DFT results

According to r2SCAN, Fe3Pd (P4/mmm) has a theoretical density of 8.89 g/cm³, an energy relative to competing phases of 13 meV atom⁻¹, a cohesion energy of 4.57 eV atom⁻¹ and a density of states at the Fermi level of 0.76 per eV per atom. At the r2SCAN+U level, VB2O4 (C2/c) shows a theoretical density of 4.04 g/cm³ and an energy relative to competing phases of -21 meV atom⁻¹. At the r2SCAN+U level, Cr3Rh2O12 (Pbcn) shows a theoretical density of 4.49 g/cm³ and an energy relative to competing phases of 45 meV atom⁻¹. At the r2SCAN level, Nb2O3F3 (I213) shows a theoretical density of 3.87 g/cm³, an energy relative to competing phases of -29 meV atom⁻¹, a cohesion energy of 6.14 eV atom⁻¹ and a density of states at the Fermi level of 0.20 per eV per atom. According to r2SCAN, Ta3WRe2C (Fd-3m) has a theoretical density of 17.43 g/cm³, a cohesion energy of 8.13 eV atom⁻¹ and a density of states at the Fermi level of 0.719 per eV per atom. At the r2SCAN+rVV10 level, NiGeS (Pmn21) shows a theoretical density of 6.03 g/cm³, an energy relative to competing phases of -72 meV atom⁻¹, a cohesion energy of 4.46 eV atom⁻¹ and a density of states at the Fermi level of 0.14 per eV per atom. At the r2SCAN level, TaNb4C5 (I4/m) shows a theoretical density of 9.06 g/cm³, an energy relative to competing phases of 12 meV atom⁻¹, a cohesion energy of 7.82 eV atom⁻¹ and a density of states at the Fermi level of 0.34 per eV per atom. According to r2SCAN, Y3Al3Cr2O12 (Ia-3d) has a theoretical density of 4.78 g/cm³, an energy relative to competing phases of -2 meV atom⁻¹ and a cohesion energy of 6.57 eV atom⁻¹. At the r2SCAN level, CaSi2 (P63/mmc) shows a theoretical density of 2.54 g/cm³, a cohesion energy of 4.16 eV atom⁻¹ and a density of states at the Fermi level of 0.314 per eV per atom. Experiment gives CaSi2 (C12, R-3m) a density of 2.5 g/cm³. At the r2SCAN level, rock-salt GaP (Fm-3m) shows a theoretical density of 4.99 g/cm³, an energy relative to competing phases of 496 meV atom⁻¹, a cohesion energy of 3.14 eV atom⁻¹ and a density of states at the Fermi level of 0.53 per eV per atom. Experimentally, GaP (F-43m) has a cohesive energy of 3.56 eV per atom. Experimentally, GaP (cubic -43m, F-43m) has a density of 4130 kg/m³. At the PBEsol level, Hf3ZrTa4Nb8 (Pm-3m) shows a theoretical density of 11.74 g/cm³, an energy relative to competing phases of 68 meV atom⁻¹ and a density of states at the Fermi level of 1.59 per eV per atom. According to PBEsol, K2PdS2 (Immm) has a theoretical density of 3.51 g/cm³ and an energy relative to competing phases of -62 meV atom⁻¹. At the r2SCAN level, 2H-LiNbSe2 (P63/mmc) shows a theoretical density of 5.87 g/cm³, an energy relative to competing phases of -28 meV atom⁻¹ and a cohesion energy of 4.51 eV atom⁻¹. According to r2SCAN, Mg2SnSiN4 (I-42m) has a theoretical density of 4.33 g/cm³, an energy relative to competing phases of 74 meV atom⁻¹ and a cohesion energy of 4.67 eV atom⁻¹. At the r2SCAN level, Rh3Ga7 (Im-3m) shows a theoretical density of 8.00 g/cm³, an energy relative to competing phases of 90 meV atom⁻¹, a cohesion energy of 4.06 eV atom⁻¹ and a density of states at the Fermi level of 0.43 per eV per atom. According to r2SCAN, ZrTiNb (P3m1) has a theoretical density of 6.56 g/cm³, an energy relative to competing phases of 105 meV atom⁻¹, a cohesion energy of 5.50 eV atom⁻¹ and a density of states at the Fermi level of 0.91 per eV per atom. According to r2SCAN+rVV10, Ca2ZrNbO6 (P21/c) has a theoretical density of 4.79 g/cm³, an energy relative to competing phases of 54 meV atom⁻¹, a cohesion energy of 6.79 eV atom⁻¹ and a density of states at the Fermi level of 0.09 per eV per atom. According to r2SCAN, YSbO4 (I41/a) has a theoretical density of 6.05 g/cm³ and a cohesion energy of 5.58 eV atom⁻¹. At the r2SCAN level, LuPtSn (F-43m) shows a theoretical density of 11.65 g/cm³, an energy relative to competing phases of 12 meV atom⁻¹, a cohesion energy of 5.51 eV atom⁻¹ and a density of states at the Fermi level of 0.82 per eV per atom. According to revTPSS, SrBi4Ta2O11Te (Pmc21) has a theoretical density of 9.00 g/cm³. At the r2SCAN+rVV10 level, Na2BaTe (I4/mmm) shows a theoretical density of 3.11 g/cm³, an energy relative to competing phases of 89 meV atom⁻¹, a cohesion energy of 2.72 eV atom⁻¹ and a density of states at the Fermi level of 0.27 per eV per atom. At the r2SCAN+U level, ZnCoCr4O8 (F-43m) shows a theoretical density of 5.27 g/cm³ and an energy relative to competing phases of 1 meV atom⁻¹. According to r2SCAN+rVV10, LiY2MgSn2Bi2 (P-4m2) has a theoretical density of 6.97 g/cm³, an energy relative to competing phases of 56 meV atom⁻¹, a cohesion energy of 3.70 eV atom⁻¹ and a density of states at the Fermi level of 0.20 per eV per atom. According to r2SCAN, Rb2HgGe (Cmcm) has a theoretical density of 4.96 g/cm³, an energy relative to competing phases of 30 meV atom⁻¹ and a cohesion energy of 1.69 eV atom⁻¹.